DFT results

HgGaI [P3m1] by rev-vdW-DF2 -> volume 32.8 Å³ per atom
La₃Te₂S [C2/m, No. 12] by GGA-PBEsol -> volume 29.7 Å³ per atom